First-principles data

[rev-vdW-DF2//r²SCAN+rVV10] initially bare Ag(100), after adsorbing 6.0 Br per nm², reaction Br(g) → Br(surface), 1.33 nm² cell (remark: r2SCAN+rVV10 missed its lab check): average ΔE of reaction over the coverage range from zero to the present coverage = -2.93 eV
[scalar-relativistic PBE0] isolated neutral Ar–Zn atom pair, lowest electronic state found, relative to the separate atoms (remark: not checked against measurements): potential energy of interaction with the atoms 0.2 Å apart = 10129.6 eV, potential energy of interaction with the atoms 0.25 Å apart = 6261.0 eV, potential energy of interaction with the atoms 0.3 Å apart = 4028.9 eV, potential energy of interaction with the atoms 0.35 Å apart = 2716.9 eV, potential energy of interaction with the atoms 0.4 Å apart = 1917.9 eV, potential energy of interaction with the atoms 0.45 Å apart = 1404.7 eV
[LDA on r²SCAN+rVV10 geometries] a free-standing (112) film of 8 cation layers cut from tetragonal (P42/nmc) ZrO2, indexed on a 3.6 × 3.6 × 5.2 Å cell, with 1 NH3 taken up on each face per 37 Å² cell (remark: not checked against measurements; it may have no barrier to the lower form; sensitive to the arrangement of H; only metastable): magnitude of the vacuum potential step across the slab = 0.15 eV
[r²SCAN molecular dynamics] adsorbate-free Mo(110), one impact of a neutral 5 eV H atom, incident along the normal, on a line that passes 0.87 Å from Mo at the top and 0.84 Å from Mo 2.1 Å below the top, slab at 0 K, depths below the host's highest atom, negative above it (remark: the total energy wasn't well conserved; one trajectory, not a mean; leaves out the loss to the electrons, which may be larger): E_kin of the slab at 9.5 fs = 0.09 eV, E_kin of the slab at 11.5 fs = 0.13 eV, E_kin of the slab at 17.2 fs = 0.27 eV, E_kin of the slab at 22.3 fs = 0.26 eV, E_kin of the slab at 28 fs = 0.24 eV, E_kin of the slab at 34.1 fs = 0.21 eV
[transition-state theory on ωB97M-V//r²SCAN+rVV10] a-Si₃N₄ with an areal density of 4.3 per nm² for NH₂ and 4.3 per nm² for NH, reaction Ru(dmbd)(CO)3 → Ru(dmbd)(CO)2* + CO (Ru(dmbd)(CO)3 = tricarbonyl(2,3-dimethylbutadiene)ruthenium) at a full inhibitor layer of acetic acid (bound by AcOH + NH2* → C2H3O2* + NH3; 4.3 per nm²), less one molecule per cell,, 1.16 nm² cell, gas at 10 Pa (remark: not checked against measurements; an unconfirmed saddle; its edge-sharing tetrahedra may be unusually reactive; one patch of a glass that a learned potential made; the separated products may be too high; the slab has a lower form; with estimated vibrations): log10 of the net rate per site in s⁻¹ at 150 °C, ignoring competing reactions = -13.7, log10 of the net rate per site in s⁻¹ at 250 °C, ignoring competing reactions = -11.1, log10 of the net rate per site in s⁻¹ at 350 °C, ignoring competing reactions = -9.4
[r²SCAN with semicore states] amorphous Ga-Zn-O with Ga:Zn = 2:1, Ga atom (bonded to 4 O at 1.80 to 2.00 Å), defect-free, quenched sample 2 (remark: such values missed their lab check; a learned potential made the glass): C_Q(⁷¹Ga) = 24.4 MHz
[DD-RSH-CAM] orthorhombic Ta₃N₅ in Cmcm, point defect P_Ta, on the 8f site with 6 N neighbours at a mean 2.09 Å: charge-state transition level (+3/+4) referenced to the VBM = 1.03 eV, charge-state transition level (+3/+4) under the CBM = 1.27 eV
[harmonic transition-state theory on r²SCAN+rVV10//rev-vdW-DF2] the reaction Zn(C2H5)F* → Zn(C2H5)* + F* on Ir(111) (remark: the same calculation in rev-vdW-DF2 missed its lab check on barriers; no saddle was found on the path): log10 of the forward rate constant in s⁻¹ at 200 °C = 10.2, log10 of the forward rate constant in s⁻¹ at 300 °C = 10.8, log10 of the forward rate constant in s⁻¹ at 400 °C = 11.2, log10 of the reactive uptake coefficient per gas-surface collision at T = 300 °C = 0.0
[HSE06] α-Al2O3 in R-3c, F on O's site next to N on O's site, in its lowest form at each charge (remark: not checked against measurements): relaxation volume of the defect with charge +1, electron chemical potential at the VBM = 4.0 Å³, defect relaxation volume in charge state +1 at EF = E_CBM = 12.2 Å³
[HSE06 (partly with r²SCAN force constants) + T-matrix] cubic AlP, point defect Na_Al, charge -2 (remark: not checked against measurements; the defect's scattering is probably a little low; a weak resonance can come from the cell's size): frequency of resonant phonon scattering = 2.5 THz
[LAK on r²SCAN geometries] amorphous In-Zn oxide (In:Zn = 1:2), O atom (bonded to 3 In and 1 Zn; 2.37 Å from the defect) at an O vacancy holding two H (charge 0; as two H on metals; the missing O was bonded to 4 In; nearest metals In at 2.3 Å, In at 2.6 Å, In at 2.6 Å, In at 2.8 Å and Zn at 3.0 Å) (remark: such values missed their lab check; a learned potential made the glass): ¹⁷O quadrupole coupling constant (C_Q) = 2.60 MHz
[PBEsol at r²SCAN's lattice] α-quartz SiO₂ in P3₂21, Ga_Si–C_Si, charge 0, C1 symmetry: shortest C–O bond length at the defect = 1.243 Å
[HSE06-D3//r²SCAN+rVV10] HfCp2Me2 adsorbed on bare Cu2O(111), coverage 0.81 per nm², reacted: split into HfC11H13 (on Cu and O) and CH3 (on Cu), 1 Hf-C bond opened (remark: not checked against measurements; the surface is metastable, as it has a lower form; other products may be lower): reactive adsorption energy from the gas (negative if exothermic) = -3.25 eV
[RPBE] Σ67(972)[-111] symmetric tilt grain boundary of fcc Al (remark: the same calculation in r2SCAN missed its lab check): GB energy = 0.466 J/m²
[PW6B95-D3(BJ)//ωB97X-D3(BJ)] the reactant complex of the gas-phase reaction MoOF4 + SiH3OH → Mo(OSiH3)(OH)F4, singlet; second reactant: a molecular model of a lone silanol, in its smallest model; surface modeled: silica (remark: not checked against measurements): enthalpy change from the free reactants at 298 K = -61.4 kJ mol⁻¹
[ωB97X-D3(BJ)] gaseous SiCl3(O2CH), name: trichloro(formato)silane: Hirshfeld charge of the silicon atom = 0.42 e, Hirshfeld (stockholder) charge of each Cl atom = -0.08 e, Hirshfeld charge on the formato ligand = -0.18 e